First-principles data

The (100) facet of Rb2NiCl5 (I4mm) (slab thickness = 7.0 Å) was studied in DFT-HSE06, where its net spin moment equals 0.12 Bohr magnetons per atom.